{"compound": "Ca2 Co1 Cu2 O5", "space_group": "Cmmm", "method": "MS-PBEl", "density of states within about 0.4 eV of the Fermi level [states/eV per atom]": 0.256, "spin polarisation near the Fermi level [%]": -12.24, "largest spin moment on one atom [μB]": 1.803}